Computed values

- Mg₆Ir₂Ag (112̄0) [P3̄m1, trigonal], slab thickness = 4.5 Å: r²SCAN average nearest-neighbour interatomic distance 2.669 Å, height difference between the highest and lowest nuclei in the film 3.187 Å, closest atom–atom distance 2.607 Å